When a Moᵢ center in Zn₂SnO₄ [P4₁22, No. 91] is calculated with r2SCAN (remark: the guest may have taken a host atom's site), the Bader charge of the Mo atom in charge state +4 is 2.29 e and the Bader charge of the Mo atom in charge state +3 is 1.91 e.